| crystal | space group | case | method | remark | result |
|---|---|---|---|---|---|
| aqueous-phase Ga–As bond scission in the GaAs cluster model Ga(OH)2(H2O)-AsH2 by CH3COOH | - | 3 extra explicit H2O, [etchant] = 1 M, incoming ligand coordinates to the metal first | ωB97M-V/SMD//B3LYP-D4 | this method missed its lab check; includes the metal's uptake of water; the metal may hold too few waters | electronic energy of the first transition state relative to the separated reactants (Ga-O forms and H transfer) -59.8 kJ/mol; electronic energy of the first intermediate relative to the separated reactants (with the bond whole and a new group other than water on the metal) -87.4 kJ/mol; electronic energy of the second transition state relative to the separated reactants (H transfer) 2.9 kJ/mol |
| reaction of WO(NH2)2F2 with NH3 to form WO(NH2)3F and HF in the gas phase | - | - | r2SCAN-D4//ωB97X-D3(BJ) | the same calculation in ωB97M-V missed its lab check on activation energies; the saddle lies below the separated products | activation enthalpy at 298 K (from separated reactants, singlet path) 30.3 kJ/mol |
| gas-phase oxidative addition Rh(EtCp) + PH3 → RhH(EtCp)(PH2) | - | - | ωB97X-D3(BJ) | - | reaction entropy at 298 K and 1 bar -171.1 J/(mol K); zero-point contribution to the reaction enthalpy 9.2 kJ/mol |
| BaTiO3-based perovskite alloy with 1 La on the Ba sublattice and 1 N on the O sublattice per 8 formula units | - | lowest-energy configuration found, relaxed to zero stress, space group Cm | HSE06 on r2SCAN+rVV10 geometries | not checked against measurements | calculated band gap 2.93 eV |
| Mo3Al | Pm-3n | Cr3Si-type structure, in tension along [100], other stresses relaxed | RPBE | - | true tensile stress (at 15% tensile strain) 32.4 GPa; true tensile stress (at 17.5% tensile strain) 34.4 GPa |
| amorphous ternary oxide containing gallium and zinc in a mole ratio of 2 to 1 | - | Zn atom (bonded to 4 O; 3.98 Å from the defect) at interstitial H (charge -1; as a hydroxyl; nearest metals Ga at 2.4 Å, Ga at 2.5 Å, Ga at 2.6 Å, Ga at 2.8 Å and Zn at 3.0 Å) | DFT (r2SCAN) | such values missed their lab check; a learned potential made the glass; metals trap two of the electrons; includes a lasting rearrangement of the glass | quadrupole coupling C_Q of ⁶⁷Zn -25.9 MHz; field-gradient asymmetry η 0.65 |
| a-InGaZnO4 (cooling rate 3 K/ps) | - | O atom (neighbours Zn at 2.04 Å (which has 4 O), In at 2.15 Å (5 O), In at 2.18 Å (5 O), In at 2.18 Å (3 O); 2.98 Å from the defect) at an O vacancy with one H 2.5 Å away (charge 0; as H on metal; the missing O was bonded to 3 In; the metals nearest to the vacant site are In at 2.1 Å, In at 2.1 Å, In at 2.2 Å, Zn at 2.9 Å and Ga at 3.5 Å) | DFT (r2SCAN) | a learned potential made the glass; it may ionize in a larger cell; this form is never the stable one in HSE06 | net s spin on the atom (in its PAW sphere) 0.008 electrons; net p spin on the atom (in its PAW sphere) 0.039 electrons |
| α-cristobalite SiO2(101) surface with 4.9 single silanol groups per nm² | - | band of the O-H stretch of OH bonded to Si (one mode per cell) at the reacting site before the step O-SiMe3* + SiH2Cl2 → O-SiH2Cl* + SiMe3Cl (earlier: SiMe3(NMe2) binds at O-H and loses NMe2 as HNMe2), A_cell = 1.6 nm² | rev-vdW-DF2 | - | mean length of the stretching bonds 0.974 Å |
| alpha-Al2O3 | R-3c | Ca on Al's site next to Cl on O's site, in its lowest form at each charge | hybrid DFT (HSE06) | the supercell may bias an open shell's anisotropy; not checked against measurements | slope of the formation energy with tensile biaxial strain in the (001) plane (charge +1, Fermi level at the valence band top) -540 meV/%; slope of the formation energy with tensile strain under uniaxial stress along [100] (charge +1, Fermi level at the valence band top, minimum over orientations) -231 meV/%; slope of the formation energy with tensile strain under uniaxial stress along [100] (charge +1, Fermi level at the valence band top, maximum over orientations) -140 meV/% |
| bare Pt(111) | - | ordered monolayer of the thiol C2H6S (R-SH → RS* + ½ H2, R = ethyl), 5 molecules per nm², 1 per cell | BEEF-vdW on rev-vdW-DF2 geometries | not checked against measurements | reaction energy per molecule (from the uncoated surface and the gas, negative if favourable) -1.08 eV; work function of the uncoated surface 5.92 eV |
| Fe | Im-3m | cleavage through a sheet of Si on Fe sites in the (100) plane, 3.22 Si per nm² or 1 per 4 primitive cells of the plane, neutral cell, cut between atomic planes 1.39 Å apart, with Si on the relaxed surface after cleaving | DFT-PBEsol | - | work function (of the face with Si) 4.03 eV |
| vacancy-compensated Be-doped Pca2₁ Hf0.5Zr0.5O2, Be on 3.12% of cation sites and vacancies on 1.56% of O sites | - | (001)-oriented film at -2% biaxial strain, single Zr16Hf15BeO63 special quasirandom structure, lowest unconstrained polarization-switching path found for 32 formula units | DFT (r2SCAN) | not checked against measurements | switching barrier 29.2 meV per formula unit |